Computed values

1. ordered MoS₁.₂₅Se₀.₇₅ (space group P3m1), indium replacing molybdenum (site 3 of 4), substitution level 1/12: PBE+D3(BJ) cell length a 3.240 Å, lattice parameter c 24.41 Å, avg. dopant–NN distance (6 neighbors) 2.612 Å, per-atom volume change ΔV/V_0 1.912 %
2. (110) Au₂AgSn surface (space group Cmcm), film 10.2 angstroms in thickness: DFT (PBEsol) (remark: doubtful) average DOS within approximately ±0.2 eV of the Fermi level 0.300 states/eV per atom
3. HfSe2 (space group P-3m1), Zr substituting for Hf, under -1.5% of biaxial strain in the (0001) plane, 1 in 9: PBE+D3(BJ) cell length a 3.660 Å, lattice parameter c 6.111 Å, avg. dopant–NN distance (6 neighbors) 2.673 Å, per-atom volume change ΔV/V_0 -0.040 %
4. BaCuGaP2 (space group I-4m2), Ge substituting for Ga, 1 in 5: DFT (PBE) energy of substitution 1.10 eV
5. Sn₃Sb₂As (space group Immm): DFT (PBE) average distance between Sb and its 6 nearest neighbours 3.080 Å
6. InTe, tin replacing indium in a sheet, substitution level 1/18: DFT-LDA (remark: doubtful) net spin magnetisation per cell 0.491 Bohr magnetons, maximum atom-resolved spin moment 0.066 Bohr magnetons
7. In₆Se₃TeS₂ (space group Cm): HSE06 hybrid DFT theoretical band gap E_g 1.21 eV
8. zinc-blende ZnO, aluminum replacing zinc, substitution level 1/16: PBE+D3(BJ) (remark: doubtful: it includes the strain energy of another functional's geometry) energy of substitution -2.69 eV
9. ordered NiGa₀.₅Al₀.₅ (space group Fm3̄m): r2SCAN meta-GGA cell length a 5.735 Å
10. ordered W₀.₅Mo₀.₅S₂ (space group P6̄m2), rhenium replacing molybdenum, substitution level 1/4: SevenNet-0+D3(BJ) (machine-learned potential) energy of substitution 1.67 eV
11. MnPS₃ (space group C2/m), germanium replacing manganese, substitution level 1/6: PET-OMat-S (machine-learned potential) (remark: doubtful: it includes the strain energy of another functional's geometry) energy of substitution 0.81 eV
12. ordered PdTe₀.₂₅Se₁.₇₅ (space group R3): PET-OMAD-S (machine-learned potential) transverse acoustic velocity v_T in polycrystalline form 1.635 km s⁻¹, elastic Debye temperature θ_D 203.0 K